Computed values

Ba2Ca8Mg (P4/mmm) / r2SCAN / net magnetic moment μ: 0.00 Bohr magnetons per atom